Formula & Theory & Valence-band offset (film minus the substrate) [eV] & Conduction-band offset (film minus the substrate) [eV] \\
\hline
cubic InP(110)/hexagonal WSe2(0001) heterostructure & r²SCAN+rVV10 with HSE06 band edges & -0.334 & -0.367 \\